First-principles data

We ran r2SCAN+rVV10 on the reaction Ge-H* + SiHCl3 → Ge-Cl* + SiH2Cl2 on Si0.5Ge0.5(100)-(2×1), with one H on each dimer atom (1.22 nm² cell) (remark: one random arrangement of the alloy) and found that its dTS(Ge–Cl) of the bond formed in the reaction is 2.69 Å, its dTS(Si–H) of the bond formed in the reaction is 1.53 Å, its Ge–H separation at the saddle point for the bond that breaks is 1.90 Å, its Si–Cl separation at the saddle point for the bond that breaks is 2.49 Å, its minimum possible magnitude of the transition state's imaginary frequency is 135 cm⁻¹ and its ZPE(TS) − ZPE(separated reactants) is 0.00 eV.
We ran r2SCAN+rVV10 on the etch step (*Si)2(*SiCl)GeCl + HCl(g) → (*Si)(*SiCl)GeCl2 + *SiH (HCl breaking the Ge-Si back bond; Ge in place of the reacting Si atom) on Si(100)-(2×1), with one Cl on each dimer atom (1.18 nm² cell) and found that its Ge-Cl separation at the saddle point (bond formed in the reaction) is 3.01 Å, its Si-H separation at the saddle point (bond formed in the reaction) is 1.68 Å, its interatomic Cl-H distance in the activated complex (bond cleaved by the reaction) is 1.83 Å, its interatomic Ge-Si distance in the activated complex (bond cleaved by the reaction) is 2.77 Å and its lower-bound estimate of the imaginary harmonic frequency at the transition state is 486 cm⁻¹.
We ran r2SCAN+rVV10 on the etch step (*Ge)GeCl3 + Cl(g) → *Ge• + GeCl4(g) (Cl• breaking the last Ge-Ge back bond; once the site has reacted with 2 Cl2) on Ge(100)(2×1)-Cl, one Cl atop each dimer atom (1.28 nm² surface cell) (remark: includes the strain of a crowded layer) and found that its Ge-Cl separation at the saddle point (bond formed in the reaction) is 2.92 Å, its Ge-Ge distance at the transition state, a bond that the reaction breaks is 2.63 Å and its lower-bound estimate of the imaginary harmonic frequency at the transition state is 155 cm⁻¹.